{"formula": "LaBSiO5 stillwellite", "sg": "P3_1, trigonal", "case": "neutral O vacancy (V_O) (site 3 of 5), 24-atom cell, from the pure elements", "xc": "LAK", "remark": "doubtful: it includes the strain energy of another functional's geometry", "formation energy [eV]": 6.22}
{"formula": "Ge3C2", "sg": "Imm2", "case": "(110) surface, 11.4 Å film", "xc": "hybrid DFT (HSE06)", "remark": "doubtful: it includes the strain energy of another functional's geometry", "γ_surf [J m-2]": 1.79}
{"formula": "CaY2As2", "sg": "P4/mbm, tetragonal", "xc": "sX-LDA", "theoretical E_gap [eV]": 0.00}
{"formula": "FeCo2Ni2", "sg": "I4mm, tetragonal", "case": "Co-site Pd (Pd_Co) (next to 8 Co and 4 Fe), 1 in 18", "xc": "MACE-MPA-0 (machine-learned potential)", "substitutional energy [eV]": 0.23}
{"formula": "MnIr2Al4(0001) surface", "sg": "R-3m, rhombohedral", "case": "6.7 Å film", "xc": "PBEsol+SOC", "theoretical E_gap [eV]": 0.00}
{"formula": "K2MoO2S2 (potassium dioxodithiomolybdate)", "sg": "C2/c, monoclinic", "case": "neutral Mo interstitial (Mo_i), 28-atom cell", "xc": "r2SCAN+D3(BJ)", "M_tot per cell [μB]": 2, "maximum local spin moment [μB]": 1.680}
{"formula": "HfZrMo2Si2", "sg": "Pmn2_1, orthorhombic", "xc": "DFT (LDA)", "density of electronic states g(E) within roughly 0.4 eV on either side of the Fermi level [states/eV per atom]": 0.476}
{"formula": "In4GaP2As3(100) surface", "sg": "C2, monoclinic", "case": "14.0 Å film", "xc": "HISS", "remark": "doubtful: it includes the strain energy of another functional's geometry", "γ_surf [J m-2]": 1.05}
{"formula": "CaIn2O4", "sg": "Cmcm", "xc": "DFT (r2SCAN)", "electron effective mass m* [m0]": 0.26}
{"formula": "GaAlPSb", "sg": "P-4m2, tetragonal", "case": "P-site Si (Si_P) (next to 4 Al), 1 in 8", "xc": "DFT (r2SCAN)", "substitutional energy [eV]": 2.02}
{"formula": "ordered PdSe0.75S1.25", "sg": "P3m1, trigonal", "xc": "HSE03", "remark": "doubtful: it includes the strain energy of another functional's geometry", "mixing enthalpy with respect to P-3m1 PdSe2 and P-3m1 PdS2 [meV/atom]": 5.785}
{"formula": "Ti4CO3", "sg": "Pm-3m", "xc": "WC", "remark": "doubtful: it includes the strain energy of another functional's geometry", "mixing enthalpy with respect to Fm-3m TiC and Fm-3m TiO [meV/atom]": -85.75}